Calculated properties

At the DFT (r2SCAN) level, SrCdO2 in I41/amd, No. 141 shows a net magnetization of 0.00 μB per atom.
According to DFT (r2SCAN), ordered Hf0.5Zr0.5Au2 in P4/mmm, No. 123 (remark: the magnetic order is undecided) has a net magnetization of 0.03 μB per atom.
According to r2SCAN+rVV10, diindium triselenide (In2Se3) in P-3m1, No. 164 has a net magnetization of 0.00 μB per atom.
At the r2SCAN+rVV10 level, MoTe2 in P21/m shows a net magnetization of 0.00 μB per atom.
At the r2SCAN+U level, WO3 in R3 shows a net magnetization of 0.00 μB per atom.
At the DFT (r2SCAN) level, Li2Lu2Y4N7 in R-3m shows a net magnetization of 0.00 μB per atom.
According to DFT (r2SCAN), LuAP (LuAlO3) in Pnma, No. 62 has a net magnetization of 0.00 μB per atom.
According to DFT (r2SCAN), Sr2ZrTi(BO3)4 in R-3, No. 148 has a net magnetization of 0.00 μB per atom.
According to r2SCAN+rVV10, CaLaAs2 in P4/mmm, No. 123 has a net magnetization of 0.00 μB per atom.
According to DFT (r2SCAN), calcite calcium carbonate in R-3c, No. 167 has a net magnetization of 0.00 μB per atom.
According to HSE06+D3, boron monosulfide (BS) in C2/m, No. 12 has a net magnetization of 0.00 μB per atom.
According to DFT (r2SCAN), zinc orthotellurate (Zn3TeO6) in Ia-3, No. 206 has a net magnetization of 0.00 μB per atom.